Calculated properties

* monoclinic HfO₂ (No. 14), complex of a Sn dopant on a Hf site and a Ca dopant on a Hf site (SnHf–CaHf), charge -1, spin 1/2, about C1 symmetry, nucleus: O with 1 Sn at 2.00 Å, 1 Hf at 2.09 Å, 1 O at 2.16 Å and 1 Ca at 2.44 Å, with the most spin: r2SCAN on HSE06 geometries (remark: this charge is never the stable one) net spin on the atom (in its Voronoi cell) 0.469 electrons
* 4H-SiC (No. 186), complex of a P dopant on a Si site and a Mg dopant on a Si site (PSi–MgSi), 4H polytype, charge +1, spin 1, on the quasi-cubic site of Si and the quasi-cubic site of Si, about C1 symmetry, nucleus: P with 4 C at 1.75 to 1.83 Å, part of the defect, 3.79 Å from the atom with the most spin: DD-PBE0 on HSE06 geometries net spin on the atom (in its Voronoi cell) 0.002 electrons